Simulation summary

Calculations on Mo2TaSi2C5 (P3m1) with PBEsol yield a compression modulus of 223 GPa. Calculations on Ba2Sr3LaCa6 (I4mm) with PET-OMat-S (machine-learned potential) yield a compression modulus of 14 GPa. With PBEsol, we obtain for PtY3Mg3Si2 (P-62m) a compression modulus of 82 GPa. Calculations on Ra2ZnTeO6 (Fm-3m) with HSE06 yield a compression modulus of 122 GPa. With PBEsol, we obtain for PtRu3Y2 (R-3m) a compression modulus of 186 GPa. With PET-OMat-S (machine-learned potential), we obtain for Ti2Ru3 (I4/mmm) a compression modulus of 213 GPa. Calculations on CuPdLaY (F-43m) with PBEsol yield a compression modulus of 78 GPa. With PET-OMat-S (machine-learned potential), we obtain for WLaO4 (Cmmm) a compression modulus of 155 GPa. With PBEsol, we obtain for Cs2HSeI (P2_1/m) a compression modulus of 9 GPa. With PBEsol, we obtain for In5Ga2As7 (I-4m2) a compression modulus of 59 GPa. With PBEsol, we obtain for FeAlSr6O2 (Fm-3m) a compression modulus of 41 GPa. Calculations on Pt (Fm-3m) with PBEsol yield a compression modulus of 290 GPa. In experiments on it, the bulk modulus is 278.3 GPa (300 K). With PBEsol, we obtain for HfSc2N3 (P-3m1) a compression modulus of 233 GPa. Calculations on BaSr2FeO5 (Immm) with PET-OMat-S (machine-learned potential) yield a compression modulus of 92 GPa. With PET-MAD-S 1.6 (machine-learned potential), we obtain for CuLaP (I4_1md) a compression modulus of 89 GPa. Calculations on Cu2SrBaS2F2 (P4mm) with BEEF-vdW yield a compression modulus of 56 GPa. Calculations on Ga2ZnIr3 (P4/mmm) with PBEsol yield a compression modulus of 245 GPa. Calculations on Zn3AuIr2 (Cmmm) with PET-OMAD-S (machine-learned potential) yield a compression modulus of 193 GPa. Calculations on Ge3CO8 (C2) with r2SCAN yield a compression modulus of 48 GPa. Calculations on SnGaCuTe4 (I-4) with LDA yield a compression modulus of 36 GPa. With HSE06, we obtain for Ba2SbZnN (P4/mmm) a compression modulus of 43 GPa. Calculations on Rh5W3 (Amm2) with PBEsol yield a compression modulus of 318 GPa. With HSEsol, we obtain for TiBaF6 (Fm-3m) a compression modulus of 47 GPa. With MACE-MPA-0 (machine-learned potential), we obtain for AgPt5 (Cmmm) a compression modulus of 208 GPa.